Calculated properties

[r²SCAN] a-InGaZnO4, 13 O atoms (those within 4 Å of the defect) at an O vacancy (charge +2; the missing O was bonded to 1 Ga and 3 Zn; nearest metals Zn at 2.1 Å, Zn at 2.1 Å, Ga at 2.1 Å, Zn at 2.3 Å and Ga at 3.1 Å) (remark: not checked against measurements; a learned potential made the glass; without the cell's charged background, about 0.2 eV higher per unit of positive charge): mean initial-state O 1s binding-energy shift (relative to the same atoms without the defect) = 0.22 eV
[rev-vdW-DF2 with spin-orbit coupling] a 5-layer stack of MoS2 in AbA BcB CaC AbA BcB stacking, sites lettered from the bottom, anions in capitals (remark: not checked against measurements): mean electrostatic potential at layer 2's atoms minus layer 1's (from the bottom) = -52.8 mV, mean electrostatic potential at layer 3's atoms minus layer 2's (from the bottom) = -62.9 mV, mean electrostatic potential at layer 4's atoms minus layer 3's (from the bottom) = -63.1 mV, mean electrostatic potential at layer 5's atoms minus layer 4's (from the bottom) = -71.2 mV
[r²SCAN+rVV10] ZnTe (F-43m), C on Te's site: unpaired electrons (charge 0) = 0.0, unpaired electrons (charge -1) = 1, unpaired electrons (charge -2) = 0.0, local moment on the C atom (charge -1, in its PAW sphere) = 0.08 μB
[r²SCAN+rVV10] layer-ordered wurtzite AlN with Y on 16.7% of cation sites, all in every second (0001) cation layer, supercell of Al40Y8N48, σij = 0 for all components: effective coordination number of Al = 4.0, mean bond length of Al = 1.911 Å, effective coordination number of Y = 4.0, mean bond length of Y = 2.183 Å, effective coordination number of N = 3.7, mean bond length of N = 1.927 Å
[scalar-relativistic Hartree-Fock] isolated neutral C–Cs atom pair, head-on approach along the lowest potential curve found, at the stated c.m. energy (remark: not checked against measurements): distance of closest approach (at 1000 eV) = 0.4425 Å, distance of closest approach (at 3000 eV) = 0.2789 Å
[PBEsol (partly with r²SCAN force constants) + T-matrix and Boltzmann transport] wurtzite ZnO (P63mc), P on Zn's site, charge +3, no free-carrier scattering, 1e20 defects/cm³, 300 K, relaxation-time approximation (remark: the same calculation in r2SCAN missed its lab check on dopants that give free carriers; the defect's scattering is probably a little low): phonon frequency (below which 50% of the heat is carried) = 1.4 THz, phonon mean free path (below which 50% of the heat is carried) = 180 nm
[rev-vdW-DF2 on r²SCAN+rVV10 geometries] amorphous SiO2 structure of typical density obtained via bond-switching moves, one N2 molecule (remark: not checked against measurements; the glass is a bond-switching model): solution energy at the lowest site (from the free gas, negative if bound, median over 5 cells) = -0.25 eV
[r²SCAN+rVV10] clean RuAl(110) slab, Al atom (bonded to 3 C, and to 2 Ru and Al of the surface) of intact adsorbed AlEt3, coverage 1.00 × 10¹⁴ cm⁻²: shortest bond length Al-C = 2.00 Å, longest bond length Al-C = 2.20 Å, shortest bond length Al-Ru (to the surface) = 2.50 Å, longest bond length Al-Ru (to the surface) = 2.67 Å, bond length Al-Al (to the surface) = 2.69 Å, height above the adsorbate-free surface's top heavy atom = 2.1 Å
[r²SCAN + T-matrix and Boltzmann transport] c-boron nitride, As-for-B substitution, 1 × 10²⁰ cm⁻³ defects in the +1 charge state, 1 unpaired electron each, at 300 K in the relaxation time approximation, excluding scattering by free carriers (remark: this method missed its lab check on dopants that give free carriers; the defect's scattering is probably a little low; leaves out scattering by the defect's spin or reorientation): phonon frequency (below which 50% of the heat is carried) = 9.8 THz, phonon mean free path (below which 50% of the heat is carried) = 100 nm
[DD-PBE0] H_i in a-In-Zn-O (In:Zn = 5:1), structure 7, 174 atoms per cell, EF = EC, μ = ½E(H2) (remark: a learned potential made the glass; the activation energy is too high, to judge by measurements): lowest formation energy plus long-range migration barrier (charge +1) = 0.02 eV
[optB88-vdW//rev-vdW-DF2] SiH2I2 adsorbed on Ni/Si-terminated NiSi(111) (remark: the same calculation in rev-vdW-DF2 missed its lab check on binding energies; some starts fell apart, so it may be short-lived): harmonic free energy of adsorption at 10 Pa (200 °C) = 0.53 eV, harmonic free energy of adsorption at 10 Pa (300 °C) = 0.78 eV, harmonic free energy of adsorption at 10 Pa (400 °C) = 1.03 eV
[r²SCAN+SOC + Boltzmann transport with a constant relaxation time] Li3Zn2Sn4 (P63/mmc), r2SCAN structure (remark: the same calculation in r2SCAN missed its lab check on Hall coefficients for a constant mean free path): ordinary weak-field Hall coefficient at 295 K (negative if electron-like) (field along a) = 16.2 ×10⁻¹⁰ m³/C, ordinary weak-field Hall coefficient at 295 K (negative if electron-like) (field along c) = 12.3 ×10⁻¹⁰ m³/C, ordinary weak-field Hall coefficient at 295 K (negative if electron-like) (averaged over directions) = 14.9 ×10⁻¹⁰ m³/C
[r²SCAN+rVV10//rev-vdW-DF2] Al[CH3CH(CH2)CH3]2F adsorbate on the Al-terminated Al3Ta(110) slab (remark: the same calculation in rev-vdW-DF2 missed its lab check on binding energies): harmonic free energy of adsorption at 10 Pa (200 °C) = -0.67 eV, harmonic free energy of adsorption at 10 Pa (300 °C) = -0.36 eV, harmonic free energy of adsorption at 10 Pa (400 °C) = -0.05 eV
[RPBE] bcc Fe (Im-3m), Be on Fe's site: local moment on the solute = -0.1 μB, change in the total moment from the defect = -1.0 μB
[GGA-PBEsol] Al2Lu (Fd-3m, cubic), Cl interstitial (remark: not checked against measurements): formation energy relative to that of Cl's most stable site (extreme Al-rich limit, where a native defect costs no energy) = 1.96 eV, formation energy relative to that of Cl's most stable site (extreme Lu-rich limit, where a native defect costs no energy) = 1.48 eV, formation energy relative to that of Cl's most stable site (chemical potentials midway between their two extremes) = 0.97 eV
[LAK on r²SCAN geometries] In-Ga-Zn oxide (amorphous, 1:1:2 metal atomic ratio), O atom (bonded to 1 In, 1 Ga and 1 Zn; 2.36 Å from the defect) at an O vacancy holding two H (charge 0; as two H on metals; the missing O was bonded to 1 In, 1 Ga and 2 Zn; nearest metals In at 1.9 Å, Zn at 2.4 Å, Zn at 2.4 Å, Ga at 2.7 Å and Zn at 3.4 Å) (remark: such values missed their lab check; a learned potential made the glass; includes a lasting rearrangement of the glass): quadrupole coupling C_Q of ¹⁷O = 5.07 MHz
[r²SCAN+rVV10] copper: change in relaxed volume from rev-vdW-DF2's = -3.9 %
[RPBE//rev-vdW-DF2] decomposition of surface-bound BHF to surface-bound BF and hydrogen adatom on Mo(321): activation barrier from the adsorbed reactant = 0.09 eV
[r²SCAN-D4//ωB97X-D3(BJ)] gas-phase dissociative ionization e⁻ + GaMe(CF3) → GaMe + CF3⁺ + 2 e⁻ (remark: not checked against measurements): thermochemical threshold energy at 0 K = 10.58 eV
[r²SCAN-D4//ωB97X-D3(BJ)] intermediate of the gas-phase reaction MoO2Br2 + Si(NH2)3 → MoO2Br + SiBr(NH2)3, doublet, with both the old and the new bonds; second reactant: a molecular model of a K centre, which is a threefold Si with an unpaired electron; surface modeled: silicon nitride (remark: not checked against measurements): enthalpy at 298 K relative to the separated reactants = -140.8 kJ/mol
[optB88-vdW//rev-vdW-DF2] reaction Ir(MeCp)(chd)* + O* → Ir(cyclo[CH2CHCHCHCHCH])(MeCp)* + OH* on Ir(111) precovered with 5.0 O per nm², 1.61 nm² cell, chd: 1,3-cyclohexadiene (remark: the same calculation in rev-vdW-DF2 missed its lab check on clean surfaces' barriers): activation barrier from the separately adsorbed reactants = 1.09 eV
[GGA-PBEsol] 4-formula-unit SrTiO3 perovskite supercell with 3 Ba substituted for Sr, lowest arrangement found, (001) film at -2% biaxial strain, space group P4mm, pseudocubic axes a ≤ b (remark: not checked against measurements; for one orientation of the dopants; the cell is polar, so this may be a frozen ferroelectric's response; omits the quantum motion that keeps real SrTiO3 non-polar; includes local shifts around the defects): ionic polarization from formal charges = 25.7 μC/cm²
[transition-state theory on RPBE//r²SCAN+rVV10] Rh(111) with a terrace F density of 4.0 per nm², etch step *RhF2 + *F → RhF3(g) (the Rh is an adatom, and takes F from the terrace), 0.99 nm² supercell (remark: not checked against measurements; its electronic state is in doubt; r2SCAN+rVV10's magnetism here may be an artefact; the products lie above the transition state): log10 of the rate constant of crossing the barrier in s⁻¹ (25 °C) = 6.0, log10 of the rate constant of crossing the barrier in s⁻¹ (250 °C) = 9.0, log10 of the rate constant of crossing the barrier in s⁻¹ (600 °C) = 10.6
[r²SCAN+rVV10//rev-vdW-DF2] reaction AlH(CH3)2* + RhCl(PF3)2* → AlH(CH3)2Cl* + Rh(PF3)2* on the Al/Rh-terminated RhAl(110) surface (remark: the same calculation in rev-vdW-DF2 missed its lab check; a bond is so stretched that an adsorbate may be little more than its pieces; the barrier may be far too high, as the path may not begin at the reactant's lowest pose; only an estimate, as no saddle converged): activation barrier from the separately adsorbed reactants = 1.55 eV